Relaxed structures from a DFT study of the etch step (*Si)2(*SiBr)SiBr + Cl2(g) → (*Si)2SiBrCl + *SiBrCl (Cl2 breaking the Si-Si dimer bond) on Si(100)-(2×1), with one Br on each dimer atom

They can include metastable forms, forms that only their symmetry keeps from distorting, and reference structures, such as a clean host or a free molecule. Many lattices were held, and may come from another functional. Learned potentials proposed many of the starting structures, and made any amorphous part.

A slab (8 Br, 2 Cl, 16 H and 56 Si atoms), relaxed in r2SCAN+rVV10 with the first 32 atoms held:
82
Lattice="10.8715 0 0 0 10.8715 0 0 0 27.5" pbc="T T F"
H 0.806 0.806 6.004
H 6.24 0.804 6
H 1.912 1.912 6.004
H 7.349 1.914 6
H 3.524 3.524 6.004
H 8.958 3.522 6
H 4.63 4.63 6.004
H 10.067 4.632 6
H 0.804 6.24 6
H 6.242 6.242 6.004
H 1.914 7.349 6
H 7.348 7.348 6.004
H 3.522 8.958 6
H 8.959 8.959 6.004
H 4.632 10.067 6
H 10.066 10.066 6.004
Si 0 0 6.927
Si 5.436 0 6.927
Si 2.718 2.718 6.927
Si 8.154 2.718 6.927
Si 0 5.436 6.927
Si 5.436 5.436 6.927
Si 2.718 8.154 6.927
Si 8.154 8.154 6.927
Si 4.077 1.359 8.286
Si 9.513 1.359 8.286
Si 1.359 4.077 8.286
Si 6.795 4.077 8.286
Si 4.077 6.795 8.286
Si 9.513 6.795 8.286
Si 1.359 9.513 8.286
Si 6.795 9.513 8.286
Si 8.132 0.021 9.64
Si 5.457 2.696 9.641
Si 10.85 2.739 9.641
Si 8.175 5.415 9.641
Si 2.697 5.456 9.639
Si 0.021 8.132 9.641
Si 5.415 8.176 9.642
Si 2.739 10.85 9.64
Si 1.358 1.356 10.918
Si 4.075 4.075 10.918
Si 6.794 6.794 10.92
Si 9.51 9.512 10.919
Si 6.795 1.357 11.074
Si 9.511 4.076 11.074
Si 1.361 6.793 11.072
Si 4.075 9.514 11.075
Si 2.718 2.715 12.238
Si 5.433 5.434 12.238
Si 8.151 8.155 12.238
Si 10.87 10.87 12.239
Si 5.436 0.001 12.473
Si 8.151 2.717 12.47
Si 0.001 5.435 12.468
Si 2.719 8.151 12.47
Si 9.578 1.294 13.719
Si 4.014 1.427 13.722
Si 1.422 4.006 13.715
Si 6.727 4.141 13.719
Si 4.144 6.729 13.72
Si 9.449 6.863 13.714
Si 6.856 9.443 13.722
Si 1.292 9.575 13.716
Si 2.217 0.498 14.924
Si 0.508 2.207 14.931
Si 4.923 3.234 14.931
Si 3.209 4.938 14.923
Si 7.656 5.936 14.919
Si 5.942 7.641 14.936
Si 10.363 8.661 14.928
Si 8.653 10.369 14.924
Br 8.128 0.023 17.016
Br 0.01 2.704 17.037
Br 5.424 2.698 17.04
Br 8.202 5.395 16.998
Br 2.653 5.471 17
Br 5.442 8.128 17.043
Br 10.862 8.158 17.031
Br 2.744 10.831 17.012
Cl 5.4 4.981 19.376
Cl 5.427 6.51 20.664

A slab (8 Br, 2 Cl, 16 H and 56 Si atoms), relaxed in r2SCAN+rVV10 with the first 32 atoms held:
82
Lattice="10.8715 0 0 0 10.8715 0 0 0 27.5" pbc="T T F"
H 0.806 0.806 6.004
H 6.24 0.804 6
H 1.912 1.912 6.004
H 7.349 1.914 6
H 3.524 3.524 6.004
H 8.958 3.522 6
H 4.63 4.63 6.004
H 10.067 4.632 6
H 0.804 6.24 6
H 6.242 6.242 6.004
H 1.914 7.349 6
H 7.348 7.348 6.004
H 3.522 8.958 6
H 8.959 8.959 6.004
H 4.632 10.067 6
H 10.066 10.066 6.004
Si 0 0 6.927
Si 5.436 0 6.927
Si 2.718 2.718 6.927
Si 8.154 2.718 6.927
Si 0 5.436 6.927
Si 5.436 5.436 6.927
Si 2.718 8.154 6.927
Si 8.154 8.154 6.927
Si 4.077 1.359 8.286
Si 9.513 1.359 8.286
Si 1.359 4.077 8.286
Si 6.795 4.077 8.286
Si 4.077 6.795 8.286
Si 9.513 6.795 8.286
Si 1.359 9.513 8.286
Si 6.795 9.513 8.286
Si 5.467 2.685 9.633
Si 10.851 2.733 9.637
Si 8.173 5.426 9.638
Si 2.687 5.467 9.634
Si 5.415 8.171 9.641
Si 2.74 10.852 9.637
Si 8.14 0.011 9.65
Si 0.012 8.143 9.652
Si 1.343 1.337 10.92
Si 4.077 4.074 10.879
Si 6.811 6.815 10.931
Si 9.508 9.513 10.964
Si 6.797 1.346 11.077
Si 9.515 4.082 11.051
Si 1.356 6.806 11.077
Si 4.074 9.51 11.065
Si 2.714 2.724 12.185
Si 5.443 5.416 12.191
Si 8.138 8.172 12.308
Si 0.012 10.858 12.295
Si 8.179 2.713 12.443
Si 10.852 5.448 12.456
Si 2.709 8.173 12.477
Si 5.438 10.845 12.472
Si 3.936 1.374 13.638
Si 1.411 3.99 13.649
Si 4.224 6.771 13.638
Si 9.598 1.329 13.744
Si 6.752 4.146 13.656
Si 9.434 6.841 13.763
Si 1.272 9.537 13.813
Si 6.862 9.489 13.823
Si 5.198 2.881 14.854
Si 2.89 5.332 14.861
Si 2.187 0.499 14.963
Si 0.529 2.257 14.961
Si 7.629 5.897 14.953
Si 5.957 7.645 14.979
Si 10.291 8.637 15.013
Si 8.707 10.431 14.991
Br 1.817 6.606 16.245
Cl 4.048 4.143 16.303
Br 6.092 1.674 16.45
Br 0.283 3.023 17.018
Br 7.965 5.162 17.013
Br 2.703 0.002 17.055
Br 8.738 0.169 17.14
Br 5.369 8.03 17.068
Br 10.226 8.136 17.195
Cl 3.302 5.003 18.707

A slab (8 Br, 2 Cl, 16 H and 56 Si atoms), relaxed in r2SCAN+rVV10 with the first 32 atoms held:
82
Lattice="10.8715 0 0 0 10.8715 0 0 0 27.5" pbc="T T F"
H 0.806 0.806 6.004
H 6.24 0.804 6
H 1.912 1.912 6.004
H 7.349 1.914 6
H 3.524 3.524 6.004
H 8.958 3.522 6
H 4.63 4.63 6.004
H 10.067 4.632 6
H 0.804 6.24 6
H 6.242 6.242 6.004
H 1.914 7.349 6
H 7.348 7.348 6.004
H 3.522 8.958 6
H 8.959 8.959 6.004
H 4.632 10.067 6
H 10.066 10.066 6.004
Si 0 0 6.927
Si 5.436 0 6.927
Si 2.718 2.718 6.927
Si 8.154 2.718 6.927
Si 0 5.436 6.927
Si 5.436 5.436 6.927
Si 2.718 8.154 6.927
Si 8.154 8.154 6.927
Si 4.077 1.359 8.286
Si 9.513 1.359 8.286
Si 1.359 4.077 8.286
Si 6.795 4.077 8.286
Si 4.077 6.795 8.286
Si 9.513 6.795 8.286
Si 1.359 9.513 8.286
Si 6.795 9.513 8.286
Si 5.467 2.686 9.636
Si 10.853 2.727 9.637
Si 8.173 5.421 9.636
Si 2.686 5.468 9.633
Si 5.413 8.173 9.636
Si 2.74 10.855 9.641
Si 8.142 0.011 9.652
Si 0.015 8.141 9.651
Si 1.345 1.341 10.932
Si 4.073 4.077 10.88
Si 6.807 6.815 10.919
Si 9.509 4.069 11.048
Si 9.517 9.512 10.962
Si 6.798 1.346 11.078
Si 1.358 6.806 11.078
Si 4.081 9.514 11.064
Si 2.709 2.74 12.199
Si 5.435 5.428 12.185
Si 8.141 8.164 12.289
Si 0.016 10.855 12.307
Si 10.848 5.436 12.439
Si 8.175 2.704 12.455
Si 2.718 8.178 12.472
Si 5.446 10.848 12.476
Si 3.932 1.379 13.639
Si 6.742 4.161 13.643
Si 4.217 6.777 13.645
Si 1.402 4.012 13.667
Si 9.428 6.819 13.732
Si 9.594 1.313 13.765
Si 1.296 9.536 13.818
Si 6.885 9.484 13.81
Si 5.272 2.813 14.859
Si 2.957 5.277 14.873
Si 2.198 0.505 14.98
Si 0.528 2.256 14.959
Si 7.628 5.89 14.954
Si 5.974 7.652 14.962
Si 10.321 8.587 14.976
Si 8.74 10.384 15.006
Br 6.349 1.534 16.238
Cl 4.113 3.996 16.305
Br 2.117 6.49 16.494
Br 0.211 2.996 17.021
Br 7.856 5.098 17.003
Br 2.778 0.096 17.067
Br 10.269 7.941 17.112
Br 5.492 8.16 17.059
Br 8.826 0.008 17.189
Cl 4.841 3.093 18.7

A slab (8 Br, 2 Cl, 16 H and 56 Si atoms), relaxed in r2SCAN+rVV10 with the first 32 atoms held:
82
Lattice="10.8715 0 0 0 10.8715 0 0 0 27.5" pbc="T T F"
H 0.806 0.806 6.004
H 6.24 0.804 6
H 1.912 1.912 6.004
H 7.349 1.914 6
H 3.524 3.524 6.004
H 8.958 3.522 6
H 4.63 4.63 6.004
H 10.067 4.632 6
H 0.804 6.24 6
H 6.242 6.242 6.004
H 1.914 7.349 6
H 7.348 7.348 6.004
H 3.522 8.958 6
H 8.959 8.959 6.004
H 4.632 10.067 6
H 10.066 10.066 6.004
Si 0 0 6.927
Si 5.436 0 6.927
Si 2.718 2.718 6.927
Si 8.154 2.718 6.927
Si 0 5.436 6.927
Si 5.436 5.436 6.927
Si 2.718 8.154 6.927
Si 8.154 8.154 6.927
Si 4.077 1.359 8.286
Si 9.513 1.359 8.286
Si 1.359 4.077 8.286
Si 6.795 4.077 8.286
Si 4.077 6.795 8.286
Si 9.513 6.795 8.286
Si 1.359 9.513 8.286
Si 6.795 9.513 8.286
Si 8.128 0.023 9.644
Si 5.462 2.687 9.629
Si 10.861 2.733 9.642
Si 8.154 5.433 9.628
Si 2.699 5.465 9.644
Si 0.01 8.146 9.638
Si 2.747 10.849 9.631
Si 5.423 8.15 9.669
Si 1.386 1.354 10.923
Si 4.096 4.073 10.901
Si 9.499 9.514 10.933
Si 9.494 4.099 11.017
Si 6.796 6.761 10.991
Si 6.772 1.347 11.075
Si 1.359 6.824 11.061
Si 4.079 9.523 11.069
Si 2.749 2.74 12.229
Si 0.033 10.854 12.232
Si 5.468 5.311 12.313
Si 8.128 8.187 12.288
Si 8.164 2.73 12.405
Si 10.805 5.495 12.397
Si 5.397 0.011 12.5
Si 2.718 8.178 12.473
Si 9.584 1.321 13.622
Si 1.327 4.026 13.555
Si 4.188 6.728 13.656
Si 9.434 6.89 13.746
Si 3.961 1.45 13.781
Si 6.785 4.001 13.837
Si 6.825 9.481 13.801
Si 1.274 9.571 13.784
Si 2.748 5.333 14.831
Si 0.451 2.294 14.857
Si 8.683 10.462 14.889
Si 2.11 0.559 14.958
Si 7.683 5.904 14.958
Si 5.95 7.592 14.952
Si 10.297 8.716 14.992
Si 5.523 2.474 15.263
Br 5.532 0.253 16.042
Cl 3.668 4.02 16.19
Br 1.699 6.605 16.275
Br 8.647 0.463 16.942
Br 0.082 3.138 16.88
Br 2.318 0.121 17.132
Cl 6.302 3.084 17.112
Br 8.349 5.677 17.061
Br 5.315 7.876 17.071
Br 10.393 8.54 17.229

A slab (8 Br, 2 Cl, 16 H and 56 Si atoms), relaxed in r2SCAN+rVV10 with the first 32 atoms held:
82
Lattice="10.8715 0 0 0 10.8715 0 0 0 27.5" pbc="T T F"
H 0.806 0.806 6.004
H 6.24 0.804 6
H 1.912 1.912 6.004
H 7.349 1.914 6
H 3.524 3.524 6.004
H 8.958 3.522 6
H 4.63 4.63 6.004
H 10.067 4.632 6
H 0.804 6.24 6
H 6.242 6.242 6.004
H 1.914 7.349 6
H 7.348 7.348 6.004
H 3.522 8.958 6
H 8.959 8.959 6.004
H 4.632 10.067 6
H 10.066 10.066 6.004
Si 0 0 6.927
Si 5.436 0 6.927
Si 2.718 2.718 6.927
Si 8.154 2.718 6.927
Si 0 5.436 6.927
Si 5.436 5.436 6.927
Si 2.718 8.154 6.927
Si 8.154 8.154 6.927
Si 4.077 1.359 8.286
Si 9.513 1.359 8.286
Si 1.359 4.077 8.286
Si 6.795 4.077 8.286
Si 4.077 6.795 8.286
Si 9.513 6.795 8.286
Si 1.359 9.513 8.286
Si 6.795 9.513 8.286
Si 8.132 0.022 9.641
Si 5.458 2.696 9.64
Si 10.85 2.74 9.639
Si 8.177 5.413 9.642
Si 2.696 5.457 9.641
Si 0.022 8.131 9.64
Si 5.414 8.175 9.639
Si 2.741 10.849 9.642
Si 1.358 1.359 10.916
Si 4.077 4.076 10.917
Si 6.795 6.795 10.917
Si 9.513 9.511 10.916
Si 6.795 1.36 11.074
Si 9.515 4.075 11.075
Si 1.358 6.794 11.075
Si 4.078 9.509 11.074
Si 2.716 2.717 12.235
Si 5.436 5.435 12.237
Si 8.156 8.152 12.236
Si 0.001 10.87 12.236
Si 8.156 2.717 12.471
Si 0.002 5.435 12.474
Si 2.718 8.151 12.472
Si 5.437 10.869 12.469
Si 9.578 1.29 13.718
Si 4.006 1.419 13.711
Si 1.428 4.01 13.723
Si 6.734 4.146 13.716
Si 4.144 6.727 13.72
Si 9.445 6.857 13.72
Si 6.865 9.448 13.715
Si 1.295 9.578 13.717
Si 2.21 0.504 14.93
Si 0.502 2.212 14.926
Si 4.942 3.207 14.914
Si 3.238 4.919 14.928
Si 7.645 5.943 14.936
Si 5.939 7.655 14.921
Si 10.372 8.653 14.923
Si 8.665 10.361 14.929
Br 5.479 2.639 16.987
Br 10.834 2.737 17.014
Br 2.711 5.409 17.041
Br 8.135 5.446 17.042
Br 0.03 8.124 17.013
Br 5.399 8.194 17.002
Br 2.711 10.869 17.031
Br 8.164 10.852 17.034
Cl 4.943 5.366 19.391
Cl 6.369 5.437 20.792

A slab (8 Br, 2 Cl, 16 H and 56 Si atoms), relaxed in r2SCAN+rVV10 with the first 32 atoms held:
82
Lattice="10.8715 0 0 0 10.8715 0 0 0 27.5" pbc="T T F"
H 0.806 0.806 6.004
H 6.24 0.804 6
H 1.912 1.912 6.004
H 7.349 1.914 6
H 3.524 3.524 6.004
H 8.958 3.522 6
H 4.63 4.63 6.004
H 10.067 4.632 6
H 0.804 6.24 6
H 6.242 6.242 6.004
H 1.914 7.349 6
H 7.348 7.348 6.004
H 3.522 8.958 6
H 8.959 8.959 6.004
H 4.632 10.067 6
H 10.066 10.066 6.004
Si 0 0 6.927
Si 5.436 0 6.927
Si 2.718 2.718 6.927
Si 8.154 2.718 6.927
Si 0 5.436 6.927
Si 5.436 5.436 6.927
Si 2.718 8.154 6.927
Si 8.154 8.154 6.927
Si 4.077 1.359 8.286
Si 9.513 1.359 8.286
Si 1.359 4.077 8.286
Si 6.795 4.077 8.286
Si 4.077 6.795 8.286
Si 9.513 6.795 8.286
Si 1.359 9.513 8.286
Si 6.795 9.513 8.286
Si 8.131 0.023 9.641
Si 5.457 2.697 9.64
Si 10.849 2.74 9.639
Si 8.176 5.413 9.641
Si 2.695 5.459 9.642
Si 0.022 8.132 9.639
Si 5.414 8.175 9.64
Si 2.74 10.849 9.641
Si 1.358 1.36 10.915
Si 4.077 4.076 10.918
Si 6.794 6.794 10.916
Si 9.514 9.512 10.916
Si 6.793 1.361 11.074
Si 9.513 4.076 11.075
Si 1.356 6.796 11.076
Si 4.077 9.511 11.074
Si 0 0.001 12.235
Si 2.715 2.719 12.236
Si 5.435 5.436 12.238
Si 8.154 8.153 12.234
Si 5.434 0.001 12.468
Si 8.153 2.719 12.471
Si 10.869 5.436 12.474
Si 2.716 8.154 12.471
Si 9.576 1.291 13.716
Si 4.004 1.421 13.713
Si 1.425 4.012 13.72
Si 6.727 4.143 13.72
Si 4.137 6.725 13.717
Si 9.442 6.859 13.722
Si 6.864 9.45 13.711
Si 1.292 9.581 13.716
Si 2.204 0.51 14.929
Si 0.496 2.218 14.923
Si 4.931 3.213 14.919
Si 3.225 4.924 14.934
Si 7.633 5.951 14.93
Si 5.927 7.662 14.916
Si 10.369 8.657 14.923
Si 8.661 10.363 14.927
Br 2.701 0.025 17.036
Br 5.472 2.661 16.996
Br 10.833 2.747 17.012
Br 2.729 5.417 17.039
Br 8.16 5.46 17.043
Br 0.037 8.134 17.012
Br 5.383 8.225 16.989
Br 8.16 10.861 17.03
Cl 5.846 5.484 19.349
Cl 4.318 5.359 20.633

A slab (8 Br, 2 Cl, 16 H and 56 Si atoms), relaxed in r2SCAN+rVV10 with the first 32 atoms held:
82
Lattice="10.8715 0 0 0 10.8715 0 0 0 27.5" pbc="T T F"
H 0.806 0.806 6.004
H 6.24 0.804 6
H 1.912 1.912 6.004
H 7.349 1.914 6
H 3.524 3.524 6.004
H 8.958 3.522 6
H 4.63 4.63 6.004
H 10.067 4.632 6
H 0.804 6.24 6
H 6.242 6.242 6.004
H 1.914 7.349 6
H 7.348 7.348 6.004
H 3.522 8.958 6
H 8.959 8.959 6.004
H 4.632 10.067 6
H 10.066 10.066 6.004
Si 0 0 6.927
Si 5.436 0 6.927
Si 2.718 2.718 6.927
Si 8.154 2.718 6.927
Si 0 5.436 6.927
Si 5.436 5.436 6.927
Si 2.718 8.154 6.927
Si 8.154 8.154 6.927
Si 4.077 1.359 8.286
Si 9.513 1.359 8.286
Si 1.359 4.077 8.286
Si 6.795 4.077 8.286
Si 4.077 6.795 8.286
Si 9.513 6.795 8.286
Si 1.359 9.513 8.286
Si 6.795 9.513 8.286
Si 8.132 0.022 9.641
Si 5.458 2.696 9.64
Si 10.849 2.74 9.64
Si 8.176 5.413 9.641
Si 2.696 5.458 9.641
Si 0.022 8.131 9.64
Si 5.414 8.175 9.64
Si 2.74 10.849 9.641
Si 1.358 1.359 10.916
Si 4.077 4.076 10.917
Si 6.795 6.795 10.917
Si 9.513 9.511 10.916
Si 6.794 1.36 11.074
Si 9.514 4.076 11.075
Si 1.358 6.795 11.075
Si 4.077 9.511 11.074
Si 0 -0.001 12.236
Si 2.716 2.718 12.236
Si 5.436 5.435 12.236
Si 8.155 8.152 12.236
Si 5.436 0 12.469
Si 8.154 2.718 12.471
Si 0 5.436 12.474
Si 2.717 8.153 12.471
Si 9.577 1.292 13.717
Si 4.007 1.421 13.713
Si 1.426 4.011 13.721
Si 6.731 4.146 13.717
Si 4.143 6.728 13.717
Si 9.443 6.857 13.721
Si 6.864 9.449 13.714
Si 1.294 9.58 13.717
Si 2.209 0.507 14.929
Si 0.501 2.215 14.925
Si 4.939 3.211 14.919
Si 3.234 4.923 14.924
Si 7.643 5.944 14.936
Si 5.938 7.657 14.92
Si 10.37 8.655 14.922
Si 8.662 10.363 14.928
Br 2.709 0.005 17.032
Br 5.469 2.661 16.998
Br 10.836 2.74 17.014
Br 2.7 5.425 17.033
Br 8.128 5.445 17.043
Br 0.028 8.13 17.013
Br 5.396 8.197 17
Br 8.157 10.856 17.031
Cl 4.891 5.395 19.395
Cl 6.247 5.49 20.864

A slab (8 Br, 2 Cl, 16 H and 56 Si atoms), relaxed in r2SCAN+rVV10 with the first 32 atoms held:
82
Lattice="10.8715 0 0 0 10.8715 0 0 0 27.5" pbc="T T F"
H 0.806 0.806 6.004
H 6.24 0.804 6
H 1.912 1.912 6.004
H 7.349 1.914 6
H 3.524 3.524 6.004
H 8.958 3.522 6
H 4.63 4.63 6.004
H 10.067 4.632 6
H 0.804 6.24 6
H 6.242 6.242 6.004
H 1.914 7.349 6
H 7.348 7.348 6.004
H 3.522 8.958 6
H 8.959 8.959 6.004
H 4.632 10.067 6
H 10.066 10.066 6.004
Si 0 0 6.927
Si 5.436 0 6.927
Si 2.718 2.718 6.927
Si 8.154 2.718 6.927
Si 0 5.436 6.927
Si 5.436 5.436 6.927
Si 2.718 8.154 6.927
Si 8.154 8.154 6.927
Si 4.077 1.359 8.286
Si 9.513 1.359 8.286
Si 1.359 4.077 8.286
Si 6.795 4.077 8.286
Si 4.077 6.795 8.286
Si 9.513 6.795 8.286
Si 1.359 9.513 8.286
Si 6.795 9.513 8.286
Si 2.725 0.004 9.626
Si 8.131 0.025 9.633
Si 5.459 2.707 9.639
Si 2.694 5.447 9.639
Si 0.022 8.129 9.632
Si 5.43 8.149 9.626
Si 10.85 2.74 9.665
Si 8.175 5.413 9.665
Si 4.077 4.077 10.93
Si 9.512 9.512 10.899
Si 1.368 1.368 10.961
Si 6.787 6.785 10.963
Si 4.078 9.513 10.979
Si 6.809 1.381 11.059
Si 9.511 4.076 11.119
Si 1.344 6.774 11.059
Si 10.819 0.022 12.239
Si 8.208 8.13 12.242
Si 2.802 2.679 12.29
Si 5.353 5.475 12.291
Si 2.673 8.227 12.356
Si 5.482 10.799 12.357
Si 8.092 2.757 12.524
Si 0.06 5.397 12.522
Si 4.05 1.204 13.668
Si 4.104 6.953 13.669
Si 1.219 9.536 13.664
Si 6.937 9.489 13.665
Si 9.576 1.349 13.752
Si 1.577 4 13.785
Si 6.575 4.155 13.789
Si 9.451 6.804 13.756
Si 2.193 0.382 14.882
Si 0.569 2.184 14.936
Si 7.585 5.969 14.939
Si 5.963 7.772 14.886
Si 10.333 8.64 14.943
Si 8.694 10.387 14.942
Si 5.161 2.688 15.081
Si 2.987 5.468 15.075
Cl 3.453 2.769 16.362
Cl 4.692 5.39 16.361
Br 6.67 2.283 16.613
Br 1.474 5.876 16.602
Br 5.517 8.513 16.933
Br 2.653 10.509 16.924
Br 10.844 2.553 17.05
Br 8.177 5.602 17.054
Br 10.701 8.442 17.129
Br 8.329 10.593 17.127

A slab (8 Br, 2 Cl, 16 H and 56 Si atoms), relaxed in r2SCAN+rVV10 with the first 32 atoms held:
82
Lattice="10.8715 0 0 0 10.8715 0 0 0 27.5" pbc="T T F"
H 0.806 0.806 6.004
H 6.24 0.804 6
H 1.912 1.912 6.004
H 7.35 1.914 6
H 3.524 3.524 6.004
H 8.958 3.522 6
H 4.63 4.63 6.004
H 10.067 4.632 6
H 0.804 6.24 6
H 6.242 6.242 6.004
H 7.348 7.348 6.004
H 1.914 7.35 6
H 3.522 8.958 6
H 8.959 8.959 6.004
H 4.632 10.067 6
H 10.066 10.066 6.004
Si 0 0 6.927
Si 5.436 0 6.927
Si 2.718 2.718 6.927
Si 8.154 2.718 6.927
Si 0 5.436 6.927
Si 5.436 5.436 6.927
Si 2.718 8.154 6.927
Si 8.154 8.154 6.927
Si 4.077 1.359 8.286
Si 9.513 1.359 8.286
Si 1.359 4.077 8.286
Si 6.795 4.077 8.286
Si 4.077 6.795 8.286
Si 9.513 6.795 8.286
Si 1.359 9.513 8.286
Si 6.795 9.513 8.286
Si 8.143 0.008 9.638
Si 5.454 2.689 9.643
Si 10.87 2.722 9.628
Si 8.165 5.421 9.642
Si 2.691 5.467 9.63
Si 0.026 8.13 9.645
Si 5.408 8.176 9.631
Si 2.731 0.004 9.669
Si 4.058 4.081 10.9
Si 6.769 6.8 10.923
Si 9.525 9.511 10.932
Si 1.356 1.392 10.989
Si 9.531 4.057 11.02
Si 6.795 1.332 11.061
Si 1.381 6.807 11.078
Si 4.076 9.502 11.067
Si 5.405 5.415 12.229
Si 8.122 8.171 12.234
Si 2.686 2.839 12.31
Si 0.024 10.839 12.287
Si 8.22 2.661 12.401
Si 10.862 5.423 12.411
Si 2.755 8.146 12.498
Si 5.438 10.846 12.469
Si 6.824 4.13 13.559
Si 9.443 6.834 13.627
Si 9.592 1.265 13.746
Si 3.965 1.419 13.651
Si 1.375 4.149 13.837
Si 4.19 6.707 13.777
Si 1.326 9.545 13.801
Si 6.879 9.455 13.782
Si 5.4 2.817 14.824
Si 7.701 5.863 14.861
Si 10.34 8.568 14.894
Si 2.204 0.559 14.951
Si 0.474 2.248 14.957
Si 6.04 7.597 14.955
Si 8.725 10.312 14.993
Si 2.636 5.677 15.262
Br 2.623 7.904 16.041
Cl 4.457 4.125 16.178
Br 6.455 1.562 16.277
Br 8.071 5.029 16.888
Br 10.382 7.707 16.951
Br 2.844 0.28 17.069
Br 10.676 2.477 17.06
Cl 1.835 5.083 17.109
Br 5.835 8.036 17.13
Br 8.621 10.492 17.229
